DFT results

Within DFT-r2SCAN, Ca4YAg5 (P4/mmm, #123) is found to have a ⟨V_Bader⟩(Ca) of 15.2 Å^3, a ⟨V_Bader⟩(Y) of 17.0 Å^3 and a ⟨V_Bader⟩(Ag) of 34.0 Å^3.